Calculated properties

LDA run on Mo₃WS₈ (space group P6̄m2, no. 187) finished: volume = 16.9 Å³/atom
PBEsol run on Sn₂FeMn₅ (space group Amm2, no. 38), [010] axis strained uniaxially by +1% finished: volume = 13.2 Å³/atom